- InBAsSb (Pmm2): MACE-MPA-0 (machine-learned potential) lowest optical phonon at the zone centre (negative if imaginary) 60.54 cm⁻¹
- HfSi3C2Ge2 (P3m1): PET-OMAD-S (machine-learned potential) lowest optical phonon at the zone centre (negative if imaginary) -109.4 cm⁻¹
- GaAlAsSb (P3m1), at p = 0.5 GPa: GGA-PBEsol lowest optical phonon at the zone centre (negative if imaginary) 45.51 cm⁻¹
- Ga2AsBi (P-4m2): GGA-PBE lowest optical phonon at the zone centre (negative if imaginary) 48.89 cm⁻¹
- GeGaSbTe4 (I-4m2): PET-OMat-S (machine-learned potential) lowest optical phonon at the zone centre (negative if imaginary) -101.2 cm⁻¹
- Hf2GeSn (R3m): PET-OMat-S (machine-learned potential) lowest optical phonon at the zone centre (negative if imaginary) 84.10 cm⁻¹
- Li2MgPb (P6_3/mmc): GGA-PBEsol lowest optical phonon at the zone centre (negative if imaginary) -41.66 cm⁻¹
- TiSiC2 (R3m), under biaxial strain of +2% in the (0001) plane, other dimensions fixed: GGA-PBEsol lowest optical phonon at the zone centre (negative if imaginary) 174.4 cm⁻¹, mean electronic relative permittivity 13.16, long-wavelength refractive index (mean over directions) 3.628
- GeScSbSe4 (I-4m2): PET-OMAD-S (machine-learned potential) lowest optical phonon at the zone centre (negative if imaginary) -98.78 cm⁻¹
- half-Heusler ScPdSb, +1.5% (110) biaxial strain: GGA-PBE lowest optical phonon at the zone centre (negative if imaginary) 157.4 cm⁻¹
- KAgTe (P4/nmm), [100] axis strained uniaxially by +1%: GGA-PBEsol lowest optical phonon at the zone centre (negative if imaginary) 11.56 cm⁻¹
- LaHF (F-43m), at p = 12 GPa: MACE-MPA-0 (machine-learned potential) lowest optical phonon at the zone centre (negative if imaginary) 245.0 cm⁻¹
- B4N3P (Imm2): GFN1-xTB (tight binding) lowest optical phonon at the zone centre (negative if imaginary) -309.1 cm⁻¹
- Mg4HgTe5 (Imm2): PET-MAD-S 1.6+D3(BJ) (machine-learned potential) lowest optical phonon at the zone centre (negative if imaginary) 23.18 cm⁻¹
- CoCu3Al8 (C2): MACE-MPA-0 (machine-learned potential) lowest optical phonon at the zone centre (negative if imaginary) 96.04 cm⁻¹
- MgRh2Al (Fm-3m): PW91 lowest optical phonon at the zone centre (negative if imaginary) 187.7 cm⁻¹
- Ge6SSe3Te2 (Cm): MACE-MPA-0 (machine-learned potential) lowest optical phonon at the zone centre (negative if imaginary) 36.67 cm⁻¹
- stumpflite (PtSb), +1% (11-20) biaxial strain: PET-OMAD-S (machine-learned potential) lowest optical phonon at the zone centre (negative if imaginary) 49.43 cm⁻¹
- tungsten disulphide (WS2) (P6_3/mmc), under biaxial strain of +3.6% in the (0001) plane, other dimensions fixed: PBE+D3(BJ) lowest optical phonon at the zone centre (negative if imaginary) 23.86 cm⁻¹, mean electronic relative permittivity 11.95 [lab value: unstrained WS2 (3R, R3m): electronic permittivity 19 (in the basal plane, 298 K, derived from reflectance at 0.83 um)]
- FeCoPdMn (Pmmm): PET-OMat-S (machine-learned potential) lowest optical phonon at the zone centre (negative if imaginary) 115.2 cm⁻¹
- HgZn3S3Se (P3m1): Stillinger-Weber (force field) lowest optical phonon at the zone centre (negative if imaginary) 47.37 cm⁻¹
- boron antimonide (BSb), two-dimensional (2D) nanosheet, biaxial in-plane strain ε = -1%: LDA lowest optical phonon at the zone centre (negative if imaginary) 114.2 cm⁻¹
- TaPO (P2_1/c): MACE-MPA-0 (machine-learned potential) lowest optical phonon at the zone centre (negative if imaginary) 32.71 cm⁻¹
- tantalum monocarbide (TaC) (P6_3/mmc): GGA-PBE lowest optical phonon at the zone centre (negative if imaginary) 172.6 cm⁻¹